Simulation summary

monoclinic Zn$_{2}$IrY$_{8}$ (C2/m)
functional: r2SCAN
iridium electric field gradient (V$_{zz}$): -8.63 ×10²¹ V/m²
EFG asymmetry parameter η at the Ir site: 0.59
absolute value of the nuclear quadrupole coupling constant of iridium: 170 MHz
max. NQR freq. (Ir): 89.9 MHz

trigonal IrAgCsCl$_{6}$ (P312)
functional: r2SCAN
Curie point T$_{c}$: 66 K
mean-field ordering temperature: 120 K
paramagnetic Curie temperature θ$_{p}$: 120 K
quadratic spin-wave dispersion coefficient: 215 meV Å²
micromagnetic exchange constant: 0.31 pJ/m

tetragonal IrNiSc$_{2}$ (P4/mmm)
functional: r2SCAN
iridium electric field gradient (V$_{zz}$): 6.92 ×10²¹ V/m²

monoclinic Al$_{6}$MgO$_{10}$ (Cm)
functional: r2SCAN
strongest Raman peak area as % of total spectral area: 6